Calculated properties

r2SCAN predicts that the recoil ejection of H from the surface of Si0.5Ge0.5(100)-(2×1), with one H on each dimer atom, then modified (added HCl: 0.8 per nm²) (kick along the outward normal to the H atom, which has 1 H-Ge bond to the surface and lies 0.41 Å below the highest atom, 1.22 nm² cell at 0 K) has a H–Ge distance (bond to the surface, before recoil) of 1.54 Å and a Bader charge on the kicked H atom before the kick of -0.27 e.